Relaxed structures from a DFT study of these cases:
- a 2-atom Re cluster on bare β-Si3N4(0001)
- a single Re adatom on bare β-Si3N4(0001)
- a 3-atom Re cluster on bare β-Si3N4(0001)
- a 4-atom Re cluster on bare β-Si3N4(0001)
- a 5-atom Re cluster on bare β-Si3N4(0001)
- a 6-atom Re cluster on bare β-Si3N4(0001)

They can include metastable forms and reference structures, such as a clean host or a free molecule. Learned potentials proposed many of the starting structures, and made any amorphous part.

A slab (H18N60Re4Si45, net moment 2 μB), relaxed in r2SCAN+rVV10 with the first 60 atoms held:
127
Lattice="13.1581 0 0 -6.5791 11.3953 0 0 0 25.8" pbc="T T F"
H 10.907 0.976 2
H 6.859 1.36 2
H 1.971 1.461 2
H 4.328 4.775 2
H 0.28 5.159 2
H 8.55 5.26 2
H -2.251 8.573 2
H 6.859 8.957 2
H 1.971 9.058 2
H 4.547 1.866 2.36
H -0.658 2.726 2.36
H 9.269 3.005 2.36
H -2.032 5.664 2.36
H 5.922 6.525 2.36
H 2.69 6.803 2.36
H 4.547 9.463 2.36
H -0.657 10.323 2.36
H -3.889 10.601 2.36
N 8.772 0 3.197
Si 10.487 0.212 3.197
Si 7.731 1.379 3.197
Si 1.52 2.207 3.197
N -0.204 2.392 3.197
N 4.609 2.426 3.197
N 8.752 2.779 3.197
N 2.193 3.798 3.197
Si 3.908 4.011 3.197
Si 1.152 5.177 3.197
Si 8.099 6.006 3.197
N -1.97 6.225 3.197
N 6.376 6.19 3.197
N 2.173 6.577 3.197
N -4.386 7.597 3.197
Si -2.672 7.809 3.197
Si 7.731 8.975 3.197
Si 1.52 9.804 3.197
N -0.204 9.989 3.197
N 4.609 10.023 3.197
N -4.406 10.375 3.197
N 4.386 0 4.649
N 10.985 1.02 4.649
N 1.97 1.372 4.649
N 6.782 1.406 4.649
Si 5.059 1.591 4.649
Si -1.152 2.42 4.649
Si 9.251 3.586 4.649
N -2.193 3.798 4.649
N 4.406 4.818 4.649
N 0.203 5.205 4.649
N 8.549 5.171 4.649
Si -1.52 5.39 4.649
Si 5.427 6.218 4.649
Si 2.672 7.384 4.649
N 4.386 7.597 4.649
N -2.173 8.617 4.649
N 1.97 8.969 4.649
N 6.782 9.003 4.649
Si 5.059 9.188 4.649
Si -1.152 10.017 4.649
Si -3.908 11.183 4.649
Si 10.506 0.205 6.084
Si 7.752 1.403 6.102
Si 1.485 2.225 6.083
N -0.23 2.359 6.106
N 4.617 2.418 6.077
N 8.759 2.805 6.106
N 2.195 3.812 6.111
Si 3.908 4.007 6.107
Si 1.168 5.208 6.075
Si 8.077 5.978 6.122
N -1.927 6.206 6.12
N 6.357 6.193 6.106
N 2.169 6.624 6.114
N 8.776 7.573 6.135
Si -2.658 7.765 6.071
Si 7.734 8.95 6.075
Si 1.493 9.806 6.078
N -0.241 9.955 6.12
N 4.67 10.031 6.114
N -4.415 10.358 6.079
N 2.192 11.392 6.126
N 2.017 1.398 7.485
N 6.789 1.385 7.545
Si 5.087 1.541 7.471
N 0.25 5.152 7.543
Si -3.966 11.2 7.511
N 10.882 1.067 7.551
Si 9.318 3.602 7.57
N -2.144 3.782 7.611
N 4.405 4.79 7.571
N 8.565 5.185 7.586
Si -1.468 5.364 7.643
Si 5.374 6.241 7.557
Si 2.659 7.42 7.642
N 4.381 7.635 7.578
N -2.268 8.601 7.559
N 1.985 9.038 7.56
N 6.847 8.975 7.591
Si -1.162 9.943 7.638
N -2.213 11.359 7.623
Si -1.088 2.388 7.68
Si 5.08 9.22 7.65
Si 10.376 0.012 8.779
Si 1.412 5.22 8.783
Si -2.72 7.529 8.806
Si -5.143 9.03 8.822
Si 1.324 9.982 8.81
N 4.463 2.305 8.901
Si 1.511 2.177 9.033
N -0.128 2.304 9.026
N 8.768 2.77 8.97
N 6.345 6.235 8.969
N 2.204 6.603 9.028
N 4.596 10.035 9.03
Si 7.613 1.471 9.115
Si 3.969 4.022 9.111
Si 8.04 5.882 9.122
N -1.934 6.162 9.052
N -0.269 9.98 9.054
N -4.324 10.448 9.064
N 2.225 3.81 9.231
N 8.715 0.029 9.259
N 8.783 7.573 9.296
Re 3.467 0.793 9.808
Re 5.945 4.917 10.388
Re 5.716 2.513 10.491
Re 7.882 3.632 10.487

A slab (H18N60Re4Si45, net moment 2 μB), relaxed in r2SCAN+rVV10 with the first 60 atoms held:
127
Lattice="13.1581 0 0 -6.5791 11.3953 0 0 0 25.8" pbc="T T F"
H 10.907 0.976 2
H 6.859 1.36 2
H 1.971 1.461 2
H 4.328 4.775 2
H 0.28 5.159 2
H 8.55 5.26 2
H -2.251 8.573 2
H 6.859 8.957 2
H 1.971 9.058 2
H 4.547 1.866 2.36
H -0.658 2.726 2.36
H 9.269 3.005 2.36
H -2.032 5.664 2.36
H 5.922 6.525 2.36
H 2.69 6.803 2.36
H 4.547 9.463 2.36
H -0.657 10.323 2.36
H -3.889 10.601 2.36
N 8.772 0 3.197
Si 10.487 0.212 3.197
Si 7.731 1.379 3.197
Si 1.52 2.207 3.197
N -0.204 2.392 3.197
N 4.609 2.426 3.197
N 8.752 2.779 3.197
N 2.193 3.798 3.197
Si 3.908 4.011 3.197
Si 1.152 5.177 3.197
Si 8.099 6.006 3.197
N -1.97 6.225 3.197
N 6.376 6.19 3.197
N 2.173 6.577 3.197
N -4.386 7.597 3.197
Si -2.672 7.809 3.197
Si 7.731 8.975 3.197
Si 1.52 9.804 3.197
N -0.204 9.989 3.197
N 4.609 10.023 3.197
N -4.406 10.375 3.197
N 4.386 0 4.649
N 10.985 1.02 4.649
N 1.97 1.372 4.649
N 6.782 1.406 4.649
Si 5.059 1.591 4.649
Si -1.152 2.42 4.649
Si 9.251 3.586 4.649
N -2.193 3.798 4.649
N 4.406 4.818 4.649
N 0.203 5.205 4.649
N 8.549 5.171 4.649
Si -1.52 5.39 4.649
Si 5.427 6.218 4.649
Si 2.672 7.384 4.649
N 4.386 7.597 4.649
N -2.173 8.617 4.649
N 1.97 8.969 4.649
N 6.782 9.003 4.649
Si 5.059 9.188 4.649
Si -1.152 10.017 4.649
Si -3.908 11.183 4.649
N 8.783 0.009 6.129
Si 10.517 0.202 6.111
Si 7.755 1.406 6.065
Si 1.496 2.211 6.094
N -0.228 2.385 6.112
N 4.648 2.414 6.11
N 8.742 2.824 6.119
N 2.2 3.8 6.12
Si 3.924 3.983 6.073
Si 1.165 5.195 6.07
Si 8.06 5.998 6.078
N -1.926 6.226 6.11
N 6.341 6.158 6.115
N 2.153 6.613 6.106
N 8.758 7.583 6.123
Si -2.676 7.785 6.066
Si 7.732 8.989 6.113
Si 1.504 9.809 6.071
N -0.223 9.946 6.11
N 4.634 10.012 6.111
N -4.405 10.389 6.094
N 6.813 1.342 7.525
N 2.006 1.395 7.525
N 4.347 4.809 7.547
N 0.232 5.106 7.54
N -2.301 8.647 7.533
N 2.029 9.027 7.54
Si -3.857 11.208 7.536
N 10.966 1.032 7.58
Si 5.09 1.58 7.623
Si -1.185 2.465 7.585
Si 9.236 3.616 7.646
N 10.944 3.83 7.597
N 8.567 5.229 7.565
Si -1.494 5.406 7.636
Si 5.403 6.195 7.637
Si 2.651 7.388 7.632
N 4.369 7.576 7.584
N 6.799 8.966 7.577
Si 5.072 9.137 7.571
Si -1.171 9.977 7.624
N -2.162 11.389 7.571
Si 7.933 1.438 8.778
Si 3.892 3.762 8.8
Si 1.409 5.193 8.765
Si 7.904 6.189 8.802
Si -2.76 7.581 8.771
Si 1.301 9.94 8.763
N -4.409 10.414 8.942
Si 10.492 0.197 9.034
Si 1.536 2.104 9.037
N 4.662 2.374 9.039
N -0.163 2.547 8.97
N 8.785 2.776 9.049
N -1.943 6.226 9.029
N 6.319 6.199 9.048
N 2.168 6.585 9.023
N -0.275 9.91 9.04
N 4.601 10.008 8.97
Si 7.691 9.059 9.091
N 2.238 3.762 9.248
N 2.131 11.367 9.221
N 8.752 7.613 9.266
Re -5.519 11.225 10.376
Re 5.53 10.251 10.722
Re -0.316 1.739 10.754
Re 10.882 0.745 11.307

A slab (H18N60Re4Si45, net moment 2 μB), relaxed in r2SCAN+rVV10 with the first 60 atoms held:
127
Lattice="13.1581 0 0 -6.5791 11.3953 0 0 0 25.8" pbc="T T F"
H 10.907 0.976 2
H 6.859 1.36 2
H 1.971 1.461 2
H 4.328 4.775 2
H 0.28 5.159 2
H 8.55 5.26 2
H -2.251 8.573 2
H 6.859 8.957 2
H 1.971 9.058 2
H 4.547 1.866 2.36
H -0.658 2.726 2.36
H 9.269 3.005 2.36
H -2.032 5.664 2.36
H 5.922 6.525 2.36
H 2.69 6.803 2.36
H 4.547 9.463 2.36
H -0.657 10.323 2.36
H -3.889 10.601 2.36
N 8.772 0 3.197
Si 10.487 0.212 3.197
Si 7.731 1.379 3.197
Si 1.52 2.207 3.197
N -0.204 2.392 3.197
N 4.609 2.426 3.197
N 8.752 2.779 3.197
N 2.193 3.798 3.197
Si 3.908 4.011 3.197
Si 1.152 5.177 3.197
Si 8.099 6.006 3.197
N -1.97 6.225 3.197
N 6.376 6.19 3.197
N 2.173 6.577 3.197
N -4.386 7.597 3.197
Si -2.672 7.809 3.197
Si 7.731 8.975 3.197
Si 1.52 9.804 3.197
N -0.204 9.989 3.197
N 4.609 10.023 3.197
N -4.406 10.375 3.197
N 4.386 0 4.649
N 10.985 1.02 4.649
N 1.97 1.372 4.649
N 6.782 1.406 4.649
Si 5.059 1.591 4.649
Si -1.152 2.42 4.649
Si 9.251 3.586 4.649
N -2.193 3.798 4.649
N 4.406 4.818 4.649
N 0.203 5.205 4.649
N 8.549 5.171 4.649
Si -1.52 5.39 4.649
Si 5.427 6.218 4.649
Si 2.672 7.384 4.649
N 4.386 7.597 4.649
N -2.173 8.617 4.649
N 1.97 8.969 4.649
N 6.782 9.003 4.649
Si 5.059 9.188 4.649
Si -1.152 10.017 4.649
Si -3.908 11.183 4.649
Si 10.513 0.183 6.079
Si 7.757 1.387 6.065
Si 1.483 2.212 6.065
N -0.24 2.361 6.12
N 4.66 2.435 6.109
N 8.73 2.819 6.11
N 2.18 3.799 6.126
Si 3.909 3.996 6.071
Si 1.143 5.199 6.129
Si 8.078 6.009 6.073
N -1.942 6.212 6.109
N 6.354 6.157 6.108
N 2.162 6.602 6.106
N -4.389 7.602 6.122
Si -2.66 7.792 6.095
Si 7.745 9.002 6.072
Si 1.505 9.802 6.113
N -0.214 9.991 6.09
N 4.65 10.006 6.116
N -4.416 10.412 6.107
N 2.214 11.39 6.12
N 6.823 1.274 7.527
N 2.009 1.421 7.52
N 4.321 4.843 7.544
N 8.629 5.25 7.545
N -2.209 8.655 7.516
N 6.814 8.958 7.546
Si -1.196 10.064 7.527
N 4.374 0.039 7.558
N 10.919 1.009 7.565
Si 5.11 1.598 7.62
Si 9.222 3.6 7.639
N 10.949 3.771 7.61
N 0.216 5.159 7.616
Si -1.521 5.333 7.566
Si 5.427 6.201 7.632
Si 2.687 7.425 7.557
N 4.393 7.591 7.591
N 1.961 9.001 7.583
Si 5.083 9.178 7.64
Si -3.91 11.212 7.614
Si -1.169 2.391 7.65
Si 7.969 1.413 8.772
Si 1.37 2.339 8.777
Si 3.908 3.74 8.76
Si 7.955 6.226 8.765
Si -5.209 9.084 8.799
Si 3.837 11.347 8.802
N -2.066 6.241 8.936
N -0.213 2.407 9.046
N 4.741 2.403 9.041
N 8.73 2.801 9.026
N 6.37 6.195 9.019
N 2.134 6.589 8.959
Si -2.593 7.931 9.043
N -0.261 10.033 8.966
N 4.629 9.974 9.047
N -4.365 10.43 9.033
Si 1.152 5.141 9.132
Si 1.453 9.713 9.123
N 2.265 3.733 9.209
N -4.371 7.656 9.242
N 2.182 11.367 9.268
Re 1.259 7.376 10.517
Re -0.627 8.873 10.501
Re -1.121 6.531 10.567
Re 0.602 5.3 11.469

A slab (H18N60Re4Si45, net moment 2 μB), relaxed in r2SCAN+rVV10 with the first 60 atoms held:
127
Lattice="13.1581 0 0 -6.5791 11.3953 0 0 0 25.8" pbc="T T F"
H 10.907 0.976 2
H 6.859 1.36 2
H 1.971 1.461 2
H 4.328 4.775 2
H 0.28 5.159 2
H 8.55 5.26 2
H -2.251 8.573 2
H 6.859 8.957 2
H 1.971 9.058 2
H 4.547 1.866 2.36
H -0.658 2.726 2.36
H 9.269 3.005 2.36
H -2.032 5.664 2.36
H 5.922 6.525 2.36
H 2.69 6.803 2.36
H 4.547 9.463 2.36
H -0.657 10.323 2.36
H -3.889 10.601 2.36
N 8.772 0 3.197
Si 10.487 0.212 3.197
Si 7.731 1.379 3.197
Si 1.52 2.207 3.197
N -0.204 2.392 3.197
N 4.609 2.426 3.197
N 8.752 2.779 3.197
N 2.193 3.798 3.197
Si 3.908 4.011 3.197
Si 1.152 5.177 3.197
Si 8.099 6.006 3.197
N -1.97 6.225 3.197
N 6.376 6.19 3.197
N 2.173 6.577 3.197
N -4.386 7.597 3.197
Si -2.672 7.809 3.197
Si 7.731 8.975 3.197
Si 1.52 9.804 3.197
N -0.204 9.989 3.197
N 4.609 10.023 3.197
N -4.406 10.375 3.197
N 4.386 0 4.649
N 10.985 1.02 4.649
N 1.97 1.372 4.649
N 6.782 1.406 4.649
Si 5.059 1.591 4.649
Si -1.152 2.42 4.649
Si 9.251 3.586 4.649
N -2.193 3.798 4.649
N 4.406 4.818 4.649
N 0.203 5.205 4.649
N 8.549 5.171 4.649
Si -1.52 5.39 4.649
Si 5.427 6.218 4.649
Si 2.672 7.384 4.649
N 4.386 7.597 4.649
N -2.173 8.617 4.649
N 1.97 8.969 4.649
N 6.782 9.003 4.649
Si 5.059 9.188 4.649
Si -1.152 10.017 4.649
Si -3.908 11.183 4.649
Si 10.494 0.194 6.073
Si 7.743 1.397 6.096
Si 1.5 2.21 6.073
N -0.225 2.35 6.109
N 4.622 2.41 6.105
N 8.76 2.798 6.105
N 2.188 3.807 6.122
Si 3.917 3.991 6.096
Si 1.167 5.21 6.076
Si 8.077 6.007 6.096
N -1.92 6.212 6.119
N 6.355 6.188 6.105
N 2.159 6.627 6.119
N -4.376 7.597 6.122
Si -2.651 7.779 6.076
Si 7.743 8.991 6.073
Si 1.483 9.801 6.076
N -0.24 9.952 6.119
N 4.656 10.025 6.109
N -4.431 10.415 6.109
N 2.188 11.387 6.122
N 10.882 1.054 7.545
N 2.051 1.445 7.545
N 6.807 1.395 7.541
N 4.383 4.803 7.541
N 8.547 5.198 7.54
N 6.804 8.897 7.545
Si 5.07 1.54 7.559
Si -1.151 2.397 7.632
Si 9.289 3.621 7.559
N -2.166 3.799 7.58
N 0.254 5.153 7.563
Si -1.479 5.38 7.641
Si 5.378 6.234 7.559
Si 2.659 7.425 7.641
N 4.372 7.62 7.581
N -2.243 8.599 7.563
N 1.989 9.039 7.563
Si 5.079 9.2 7.632
Si -1.18 9.986 7.641
Si -3.928 11.194 7.632
N -2.207 11.372 7.581
Si 1.374 2.401 8.774
Si 1.416 5.247 8.802
Si -2.744 7.545 8.802
Si -5.188 9.004 8.774
Si 1.327 9.999 8.801
Si 3.813 11.386 8.774
N -0.211 2.389 9.022
N 4.596 2.363 9.018
N 8.813 2.799 9.018
N 6.328 6.234 9.018
N 4.616 10.019 9.022
N -4.406 10.383 9.022
Si 7.669 1.484 9.07
Si 4.029 4.012 9.071
Si 8.039 5.9 9.07
N -1.969 6.161 9.05
N 2.228 6.61 9.05
N -0.259 10.02 9.05
N 8.743 0.036 9.263
N 2.238 3.806 9.263
N 8.755 7.554 9.263
Re 5.917 2.47 10.477
Re 8.061 3.89 10.477
Re 5.759 5.036 10.477
Re 6.578 3.8 12.313

A slab (H18N60Re4Si45, net moment 2 μB), relaxed in PBEsol with the first 60 atoms held:
127
Lattice="13.1581 0 0 -6.5791 11.3953 0 0 0 25.8" pbc="T T F"
H 10.907 0.976 2
H 6.859 1.36 2
H 1.971 1.461 2
H 4.328 4.775 2
H 0.28 5.159 2
H 8.55 5.26 2
H -2.251 8.573 2
H 6.859 8.957 2
H 1.971 9.058 2
H 4.547 1.866 2.36
H -0.658 2.726 2.36
H 9.269 3.005 2.36
H -2.032 5.664 2.36
H 5.922 6.525 2.36
H 2.69 6.803 2.36
H 4.547 9.463 2.36
H -0.657 10.323 2.36
H -3.889 10.601 2.36
N 8.772 0 3.197
Si 10.487 0.212 3.197
Si 7.731 1.379 3.197
Si 1.52 2.207 3.197
N -0.204 2.392 3.197
N 4.609 2.426 3.197
N 8.752 2.779 3.197
N 2.193 3.798 3.197
Si 3.908 4.011 3.197
Si 1.152 5.177 3.197
Si 8.099 6.006 3.197
N -1.97 6.225 3.197
N 6.376 6.19 3.197
N 2.173 6.577 3.197
N -4.386 7.597 3.197
Si -2.672 7.809 3.197
Si 7.731 8.975 3.197
Si 1.52 9.804 3.197
N -0.204 9.989 3.197
N 4.609 10.023 3.197
N -4.406 10.375 3.197
N 4.386 0 4.649
N 10.985 1.02 4.649
N 1.97 1.372 4.649
N 6.782 1.406 4.649
Si 5.059 1.591 4.649
Si -1.152 2.42 4.649
Si 9.251 3.586 4.649
N -2.193 3.798 4.649
N 4.406 4.818 4.649
N 0.203 5.205 4.649
N 8.549 5.171 4.649
Si -1.52 5.39 4.649
Si 5.427 6.218 4.649
Si 2.672 7.384 4.649
N 4.386 7.597 4.649
N -2.173 8.617 4.649
N 1.97 8.969 4.649
N 6.782 9.003 4.649
Si 5.059 9.188 4.649
Si -1.152 10.017 4.649
Si -3.908 11.183 4.649
N 8.786 0.01 6.145
Si 10.521 0.209 6.122
Si 7.751 1.404 6.073
Si 1.5 2.207 6.102
N -0.226 2.385 6.117
N 4.648 2.415 6.117
N 8.741 2.824 6.125
N 2.199 3.799 6.134
Si 3.924 3.987 6.081
Si 1.16 5.192 6.078
Si 8.062 5.994 6.087
N -1.926 6.229 6.114
N 6.341 6.155 6.122
N 2.151 6.611 6.111
N 8.756 7.582 6.137
Si -2.678 7.791 6.074
Si 7.726 8.986 6.122
Si 1.51 9.807 6.08
N -0.22 9.945 6.115
N 4.633 10.014 6.116
N -4.407 10.385 6.099
N 6.809 1.338 7.536
N 2.008 1.389 7.536
N 0.221 5.099 7.547
N -2.307 8.659 7.54
Si -3.857 11.195 7.548
N 10.976 1.036 7.597
Si 5.082 1.585 7.635
Si -1.176 2.477 7.597
N 10.942 3.834 7.604
N 4.347 4.813 7.559
N 8.569 5.224 7.577
Si -1.505 5.415 7.645
Si 5.411 6.197 7.648
Si 2.648 7.374 7.642
N 4.367 7.572 7.594
N 2.04 9.021 7.55
N 6.793 8.963 7.588
Si 5.064 9.138 7.579
Si -1.16 9.98 7.635
N -2.16 11.388 7.582
Si 9.235 3.606 7.656
Si 7.939 1.429 8.79
Si 3.888 3.76 8.815
Si 1.408 5.179 8.773
Si 7.905 6.196 8.813
Si -2.77 7.587 8.78
Si 1.307 9.94 8.775
N -0.16 2.568 8.996
N 2.172 6.575 9.046
N 4.603 10.004 8.994
N -4.417 10.413 8.967
Si 10.498 0.208 9.06
Si 1.542 2.089 9.057
N 4.657 2.364 9.069
N 8.802 2.767 9.074
N -1.952 6.226 9.052
N 6.314 6.203 9.076
Si 7.664 9.056 9.119
N -0.276 9.91 9.065
N 2.235 3.751 9.284
N 8.746 7.621 9.302
N 2.14 11.361 9.257
Re -5.544 11.236 10.368
Re 5.541 10.244 10.729
Re -0.309 1.757 10.77
Re 10.903 0.733 11.33

A slab (H18N60Re4Si45, net moment 2 μB), relaxed in rev-vdW-DF2 with the first 60 atoms held:
127
Lattice="13.1581 0 0 -6.5791 11.3953 0 0 0 25.8" pbc="T T F"
H 10.907 0.976 2
H 6.859 1.36 2
H 1.971 1.461 2
H 4.328 4.775 2
H 0.28 5.159 2
H 8.55 5.26 2
H -2.251 8.573 2
H 6.859 8.957 2
H 1.971 9.058 2
H 4.547 1.866 2.36
H -0.658 2.726 2.36
H 9.269 3.005 2.36
H -2.032 5.664 2.36
H 5.922 6.525 2.36
H 2.69 6.803 2.36
H 4.547 9.463 2.36
H -0.657 10.323 2.36
H -3.889 10.601 2.36
N 8.772 0 3.197
Si 10.487 0.212 3.197
Si 7.731 1.379 3.197
Si 1.52 2.207 3.197
N -0.204 2.392 3.197
N 4.609 2.426 3.197
N 8.752 2.779 3.197
N 2.193 3.798 3.197
Si 3.908 4.011 3.197
Si 1.152 5.177 3.197
Si 8.099 6.006 3.197
N -1.97 6.225 3.197
N 6.376 6.19 3.197
N 2.173 6.577 3.197
N -4.386 7.597 3.197
Si -2.672 7.809 3.197
Si 7.731 8.975 3.197
Si 1.52 9.804 3.197
N -0.204 9.989 3.197
N 4.609 10.023 3.197
N -4.406 10.375 3.197
N 4.386 0 4.649
N 10.985 1.02 4.649
N 1.97 1.372 4.649
N 6.782 1.406 4.649
Si 5.059 1.591 4.649
Si -1.152 2.42 4.649
Si 9.251 3.586 4.649
N -2.193 3.798 4.649
N 4.406 4.818 4.649
N 0.203 5.205 4.649
N 8.549 5.171 4.649
Si -1.52 5.39 4.649
Si 5.427 6.218 4.649
Si 2.672 7.384 4.649
N 4.386 7.597 4.649
N -2.173 8.617 4.649
N 1.97 8.969 4.649
N 6.782 9.003 4.649
Si 5.059 9.188 4.649
Si -1.152 10.017 4.649
Si -3.908 11.183 4.649
N 8.786 0.01 6.145
Si 10.522 0.208 6.128
Si 7.751 1.405 6.079
Si 1.499 2.206 6.107
N -0.229 2.384 6.124
N 4.648 2.413 6.122
N 8.742 2.825 6.131
N 2.199 3.799 6.134
Si 3.925 3.987 6.087
Si 1.16 5.194 6.084
Si 8.062 5.994 6.092
N -1.923 6.227 6.121
N 6.339 6.157 6.128
N 2.152 6.613 6.117
N 8.756 7.583 6.136
Si -2.676 7.789 6.08
Si 7.725 8.989 6.127
Si 1.508 9.807 6.085
N -0.223 9.944 6.122
N 4.637 10.013 6.123
N -4.407 10.389 6.106
N 6.811 1.342 7.547
N 2.004 1.392 7.548
N 10.975 1.031 7.612
Si 5.086 1.585 7.644
Si -1.176 2.471 7.61
N 10.943 3.832 7.612
N 4.348 4.81 7.569
N 0.23 5.105 7.561
N 8.566 5.227 7.587
N 4.368 7.575 7.602
N -2.306 8.65 7.554
N 2.033 9.025 7.562
N 6.798 8.967 7.602
Si 5.068 9.142 7.594
Si -1.165 9.976 7.645
Si -3.861 11.197 7.562
N -2.161 11.389 7.591
Si 9.233 3.611 7.666
Si -1.498 5.413 7.657
Si 5.409 6.195 7.659
Si 2.646 7.381 7.654
Si 7.92 1.438 8.824
Si 3.903 3.773 8.847
Si 1.396 5.192 8.811
Si 7.907 6.177 8.847
Si -2.753 7.591 8.816
Si 1.305 9.926 8.808
N -0.16 2.569 9.011
N 4.599 10.002 9.014
N -4.41 10.414 8.988
Si 10.494 0.205 9.081
Si 1.542 2.096 9.073
N 4.66 2.365 9.082
N 8.797 2.773 9.088
N -1.944 6.218 9.071
N 6.311 6.212 9.093
N 2.171 6.588 9.065
Si 7.673 9.054 9.137
N -0.283 9.909 9.082
N 2.24 3.761 9.3
N 8.751 7.612 9.314
N 2.131 11.364 9.267
Re -5.54 11.239 10.407
Re -0.306 1.779 10.812
Re 5.544 10.225 10.768
Re 10.904 0.731 11.367

A slab (H18N60Re4Si45, net moment 2 μB), relaxed in PBEsol with the first 60 atoms held:
127
Lattice="13.1581 0 0 -6.5791 11.3953 0 0 0 25.8" pbc="T T F"
H 10.907 0.976 2
H 6.859 1.36 2
H 1.971 1.461 2
H 4.328 4.775 2
H 0.28 5.159 2
H 8.55 5.26 2
H -2.251 8.573 2
H 6.859 8.957 2
H 1.971 9.058 2
H 4.547 1.866 2.36
H -0.658 2.726 2.36
H 9.269 3.005 2.36
H -2.032 5.664 2.36
H 5.922 6.525 2.36
H 2.69 6.803 2.36
H 4.547 9.463 2.36
H -0.657 10.323 2.36
H -3.889 10.601 2.36
N 8.772 0 3.197
Si 10.487 0.212 3.197
Si 7.731 1.379 3.197
Si 1.52 2.207 3.197
N -0.204 2.392 3.197
N 4.609 2.426 3.197
N 8.752 2.779 3.197
N 2.193 3.798 3.197
Si 3.908 4.011 3.197
Si 1.152 5.177 3.197
Si 8.099 6.006 3.197
N -1.97 6.225 3.197
N 6.376 6.19 3.197
N 2.173 6.577 3.197
N -4.386 7.597 3.197
Si -2.672 7.809 3.197
Si 7.731 8.975 3.197
Si 1.52 9.804 3.197
N -0.204 9.989 3.197
N 4.609 10.023 3.197
N -4.406 10.375 3.197
N 4.386 0 4.649
N 10.985 1.02 4.649
N 1.97 1.372 4.649
N 6.782 1.406 4.649
Si 5.059 1.591 4.649
Si -1.152 2.42 4.649
Si 9.251 3.586 4.649
N -2.193 3.798 4.649
N 4.406 4.818 4.649
N 0.203 5.205 4.649
N 8.549 5.171 4.649
Si -1.52 5.39 4.649
Si 5.427 6.218 4.649
Si 2.672 7.384 4.649
N 4.386 7.597 4.649
N -2.173 8.617 4.649
N 1.97 8.969 4.649
N 6.782 9.003 4.649
Si 5.059 9.188 4.649
Si -1.152 10.017 4.649
Si -3.908 11.183 4.649
Si 10.493 0.198 6.081
Si 7.738 1.394 6.104
Si 1.504 2.209 6.081
N -0.224 2.349 6.115
N 4.622 2.413 6.111
N 8.758 2.796 6.111
N 2.187 3.808 6.136
Si 3.917 3.997 6.104
Si 1.163 5.209 6.085
Si 8.082 6.004 6.104
N -1.92 6.213 6.125
N 6.357 6.186 6.111
N 2.159 6.627 6.125
N -4.375 7.597 6.136
Si -2.649 7.784 6.085
Si 7.74 8.989 6.081
Si 1.486 9.798 6.085
N -0.239 9.951 6.125
N 4.656 10.027 6.115
N -4.433 10.415 6.115
N 2.187 11.385 6.136
N 10.878 1.064 7.553
N 2.061 1.442 7.553
N 6.804 1.391 7.554
Si 5.065 1.548 7.572
Si -1.143 2.401 7.642
Si 9.285 3.612 7.572
N -2.168 3.798 7.592
N 4.382 4.808 7.554
N 0.246 5.151 7.573
N 8.552 5.197 7.553
Si 5.387 6.235 7.572
N 4.374 7.619 7.592
N -2.241 8.607 7.573
N 6.798 8.889 7.553
N 1.995 9.033 7.573
Si 5.071 9.205 7.642
Si -3.928 11.184 7.642
N -2.206 11.374 7.592
Si -1.489 5.385 7.653
Si 2.66 7.413 7.653
Si -1.171 9.992 7.653
Si 1.377 2.404 8.782
Si 1.417 5.24 8.813
Si -2.75 7.548 8.813
Si -5.186 9 8.782
Si 1.333 10.003 8.813
Si 3.808 11.387 8.782
N -0.213 2.392 9.048
N 4.599 2.372 9.043
N 8.805 2.797 9.043
N 6.334 6.227 9.043
N 4.614 10.015 9.048
N -4.401 10.384 9.048
Si 7.654 1.475 9.096
Si 4.028 4.029 9.096
Si 8.054 5.892 9.096
N -1.978 6.154 9.077
N 2.238 6.605 9.077
N -0.26 10.031 9.077
N 8.743 0.04 9.297
N 2.241 3.804 9.298
N 8.752 7.552 9.298
Re 5.913 2.473 10.5
Re 8.06 3.885 10.5
Re 5.764 5.038 10.5
Re 6.578 3.799 12.33
